First-principles data

- Y4CNS2 [P-3m1], neutral C-on-S antisite, 32-atom cell: DFT-r2SCAN electronic DOS in a window of about ±0.4 eV centered on the Fermi energy 0.179 states/eV per atom
- K5AuCl4 [C2/m]: DFT-r2SCAN average volume per atom 32 Å³/atom